Calculated properties

| crystal | symmetry | case | theory | remark | Marcus-theory energy barrier to hole capture, initial charge -1 [eV] |
|---|---|---|---|---|---|
| β-Ga2O3 | C2/m | Mn on Ga's site, on the Ga site with 6 O neighbours at a mean 2.00 Å, net spin 4 μB at charge 0 and 5 μB at charge -1 | HISS | the host also self-traps holes; such barriers missed their lab check, and real ones can be far lower | 0.76 |